First-principles data

Compound & Space group & Method & Remark & E$_{f}$ [eV/atom] & observed \\
\hline
Ti$_{4}$O & No. 221 & HSE & - & -1.1 & - \\
BiTaO4 & P-1 & HSE & - & -2.3 & - \\
Sr$_{4}$AsSe$_{2}$I & No. 10 & PET-OMat-S+D3(BJ) (machine-learned potential) & - & -1.8 & - \\
In$_{2}$PbI$_{4}$ & No. 12 & GGA-PBEsol & - & -0.6 & - \\
A-type yttria & - & rVV10 & - & -3.7 & Y2O3 (cubic, Ia-3): formation enthalpy -455.4 kcal/mol (298 K) \\
Ta$_{2}$Pt$_{3}$ & No. 139 & HSE & - & -0.8 & - \\
HgMg$_{4}$Se$_{2}$Te$_{3}$ & No. 160 & SevenNet-0 (machine-learned potential) & - & -0.9 & - \\
orthorhombic Ti$_{3}$Sn & - & r²SCAN & - & -0.3 & - \\
Ru$_{2}$RhAl$_{3}$ & No. 65 & GGA-PBEsol & - & -0.8 & - \\
KNa$_{2}$Au$_{3}$P$_{2}$ & No. 166 & PET-OMAD-S (machine-learned potential) & - & -0.4 & - \\
Sn$_{2}$OBr$_{2}$ & No. 12 & vdW-DF & doubtful: it relaxed to a cell whose proportions differ from the given one's by over 8% & -1.2 & - \\
Y3AlSb4 & R3m & r²SCAN & - & -0.6 & - \\